Computed values

Crystal, Symmetry, Theory, Remark, r2SCAN adsorption energy of H relative to that of CH3 [eV]
La2Ru2Ga3 intermetallic, No. 2, r2SCAN, −0.88 eV on another face, -0.63